Computed values

According to r2SCAN meta-GGA, Ga6Fe6Ho(010) [No. 71] has a surface energy γ of 1.62 J/m2.
At the r2SCAN meta-GGA level, Ti4ON(10-1) [No. 10] shows a surface energy γ of 2.25 J/m2.
At the r2SCAN+rVV10 level, SnAl2MgAs4(103) [No. 121] shows a surface energy γ of 0.89 J/m2.
At the r2SCAN meta-GGA level, CoSc4Ge8(001) [No. 25] (no spin) shows a surface energy γ of 1.25 J/m2.
According to r2SCAN meta-GGA, BaTeO4(010) [No. 60] has a surface energy γ of 0.55 J/m2.
According to r2SCAN meta-GGA, the (100) surface of ZrW7 [P4/mmm] has a surface energy γ of 3.13 J/m2.
At the r2SCAN meta-GGA level, AlNiTa4(211) [No. 124] (no spin) shows a surface energy γ of 2.66 J/m2.
At the r2SCAN meta-GGA level, Ni2Ge(11-20) [No. 194] (no spin) shows a surface energy γ of 1.44 J/m2.
According to r2SCAN meta-GGA, Cr5SiB2(112) [No. 140] has a surface energy γ of 2.76 J/m2.
According to r2SCAN meta-GGA, Al2AgSc(111) [No. 123] has a surface energy γ of 1.27 J/m2.
At the r2SCAN meta-GGA level, Mg2BaF6(211) [No. 62] shows a surface energy γ of 0.65 J/m2.
At the r2SCAN+rVV10 level, Al3CuHf2(12-32) [No. 166] shows a surface energy γ of 2.29 J/m2.